Compound, Symmetry, Case, Theory, Remark, Isotropic ⁹¹Zr HFCC [MHz]
monoclinic O2Zr, -, "indium replacing zirconium (In_Zr), charge 0, spin 1/2, about C1 symmetry, nucleus: Zr with 7 O at 2.06 to 2.28 Å, 2.13 Å from the atom with the most spin", r2SCAN on HSE06 geometries, "a lower, rearranged state exists; the isotropic part is numerically unsure by about 3 MHz; the isotropic part lacks core polarization; in a test radical the isotropic part was over 25% off the all-electron value", 8.74
HfO4Zr, #7, "lanthanum replacing hafnium (La_Hf), polar orthorhombic phase, Hf and Zr in alternate (001) planes, charge +1, spin 1, about C1 symmetry, nucleus: Zr with 7 O at 2.03 to 2.28 Å, 8.3 Å from the atom with the most spin", hybrid DFT (HSE06), "a lower, rearranged state exists; the defect's images may have set the spin's place; the isotropic part is numerically unsure by about 3 MHz; the isotropic part lacks core polarization", -7.18